Simulation summary

optB88-vdW//rev-vdW-DF2 predicts that the reaction Ru(Me-amd)2(CO)2* → Ru(CH3NC(CH3)NCH2)(Me-amd)(CO)2* + H* on Ru(10-15) precovered with 5.9 CO per nm² (1.69 nm² cell, Me-amd: N,N'-dimethylacetamidinate) (remark: the same calculation in rev-vdW-DF2 missed its lab check on clean surfaces' barriers; it binds differently on the clean surface) has a TS energy shift, covered minus clean surface, gas-referenced of 0.59 eV. r2SCAN+rVV10//rev-vdW-DF2 gives the reaction SiH2I2* → SiH2I* + I* on Ni-terminated δ-Ni2Si(100) (b < a < c) with 22.9 Ni per nm² preadsorbed (slab cell with a surface area of 1.05 nm²) (remark: the same calculation in rev-vdW-DF2 missed its lab check on clean surfaces' barriers; may include the slab's own magnetism; the saddle is mainly another motion than the bond's breaking; it binds differently on the clean surface; further bonds break past the saddle) a TS energy shift, covered minus clean surface, gas-referenced of 0.98 eV. rev-vdW-DF2 predicts that IrH(CO)4* dissociation to Ir(CO)4* + H* on O/Ir(111) with 7.8 O atoms/nm² (slab cell with a surface area of 1.03 nm²) (remark: this method missed its lab check on clean surfaces' barriers; the layer rearranges into a higher form than its reference, and a lower one may exist; the clean surface's value is doubtful) has a TS energy shift, covered minus clean surface, gas-referenced of 2.13 eV. optB88-vdW//rev-vdW-DF2 predicts that the reaction AlH(CH3)2* → Al(CH3)2* + H* on Al-terminated γ-TiAl(110) precovered with 8.8 Cl per nm² (slab cell with a surface area of 1.37 nm²) (remark: the same calculation in rev-vdW-DF2 missed its lab check on clean surfaces' barriers; the layer has a lower arrangement that the search missed; the surface itself rearranges; counts from the reactant's rearranged layer; the top may be too high, as its layer is in a higher form than the reactant's; the search may have missed a lower arrangement of the layer; may include a further rebuilding of the surface; the layer is metastable; it binds differently on the clean surface) has a TS energy shift, covered minus clean surface, gas-referenced of 0.50 eV. rev-vdW-DF2 gives AlCl3* → AlCl2* + Cl* on Al/Sc-terminated Al3Sc(111) with 3.0 (Cp) per nm² already adsorbed (slab cell with a surface area of 2.03 nm²) (remark: this method missed its lab check on clean surfaces' barriers; the saddle has no imaginary mode on a rigid slab; the surface itself rearranges; may include a further rebuilding of the surface; the clean surface's cell may differ in width) a TS energy shift, covered minus clean surface, gas-referenced of 0.62 eV. RPBE//rev-vdW-DF2 gives Si2H6* dissociation into SiH3SiH2* and H* on the Si-terminated (112) surface of tetragonal MoSi2 with 6.5 preadsorbed Br atoms per nm² (slab cell with a surface area of 1.24 nm²) (remark: the layer has a lower arrangement that the search missed; the surface itself rearranges; it binds differently on the clean surface) a TS energy shift, covered minus clean surface, gas-referenced of 1.44 eV. r2SCAN+rVV10//rev-vdW-DF2 gives the reaction SiH2Cl2* → SiH2Cl* + Cl* on Si-terminated Mo3Si(110) precovered with 17.7 Mo per nm² (1.35 nm² cell) (remark: the same calculation in rev-vdW-DF2 missed its lab check on clean surfaces' barriers; a reactant or product has no intact minimum; it binds differently on the clean surface; further bonds break past the saddle) a TS energy shift, covered minus clean surface, gas-referenced of 0.00 eV. RPBE//rev-vdW-DF2 predicts that HI(ads) → H(ads) + I(ads) over Mo(110) at 3.6 nm⁻² PF3 precoverage (slab cell with a surface area of 1.12 nm²) (remark: the clean surface was searched harder than the layer; the saddle is mainly another motion than the bond's breaking; the clean surface's value is doubtful; the top lies below the separated reactants or products) has a TS energy shift, covered minus clean surface, gas-referenced of -0.13 eV. rev-vdW-DF2 gives the reaction AlCl3* → AlCl2* + Cl* on Al/Ni-terminated NiAl(110) precovered with 3.0 (EtCp) per nm² (1.64 nm² cell) (remark: this method missed its lab check on clean surfaces' barriers; it binds differently on the clean surface; the clean surface's cell may differ in width) a TS energy shift, covered minus clean surface, gas-referenced of 0.44 eV. r2SCAN+rVV10//rev-vdW-DF2 predicts that the decomposition of surface-bound Rh(CH2CHCH2)(CO)2 to surface-bound Rh(CH2CHCH)(CO)2 and H on Rh(211) with 7.5 coadsorbed CO per nm² (slab cell with a surface area of 1.07 nm²) (remark: the same calculation in rev-vdW-DF2 missed its lab check on clean surfaces' barriers; the barrier may be too high, as the path starts above the reactants' lowest state; the layer rearranges into a higher form than its reference, and a lower one may exist; the slab's lower magnetic state isn't used; it binds differently on the clean surface) has a TS energy shift, covered minus clean surface, gas-referenced of 2.08 eV. r2SCAN+rVV10//rev-vdW-DF2 predicts that the reaction AlH3(N(CH3)3)* → AlH2(N(CH3)3)* + H* on Al/Ir-terminated IrAl(110) precovered with 15.6 Ir per nm² (slab cell with a surface area of 1.02 nm²) (remark: the same calculation in rev-vdW-DF2 missed its lab check on clean surfaces' barriers; the clean surface's value is doubtful) has a TS energy shift, covered minus clean surface, gas-referenced of -0.46 eV. rev-vdW-DF2 predicts that the reaction C2* → 2 C* on Al/Co-terminated CoAl(110) precovered with 14.3 Al per nm² (slab cell with a surface area of 0.91 nm²) (remark: this method missed its lab check on clean surfaces' barriers; the barrier may be too high, as the path starts above the reactants' lowest state; the surface itself rearranges) has a TS energy shift, covered minus clean surface, gas-referenced of 0.17 eV.